DFT results

1. amorphous InGaZnO4 with 6.9 OH per nm², surface Ga atom (bonded to 4 O; 1.6 Å below the adsorbate-free surface's top heavy atom) beside the adsorbed product of the step O-ZnEt* + H2O → O-Zn(OH)* + C2H6 (earlier: ZnEt2 binds at O-H and loses Et as C2H6), coverage 0.86 per nm²: r2SCAN ΔSCF on r2SCAN+rVV10 geometries (remark: its lab check passed, but had no case like this; one small patch, and a learned potential made the glass; the surface is metastable, as it has a lower form; the product may have lower forms) core-level Ga 2p3/2 binding-energy shift (relative to the substrate's own line) 0.52 eV, initial-state part of the Ga 2p3/2 shift (relative to the substrate's own line) 0.25 eV, final-state (screening) part of the Ga 2p3/2 shift (relative to the substrate's own line) 0.27 eV